## Ni₂Si (Pnma), phosphorus interstitial, most stable site, P takes a site of Si and pushes that atom out, P next to 9 Ni, host Ni/Si displaced off the lattice sites
r2SCAN results
shortest P-Ni distance: 2.03 Å
distance of P from the nearest ideal Si site (a vacated one): 0.54 Å
distance of P from the nearest vacated Ni site: 2.9 Å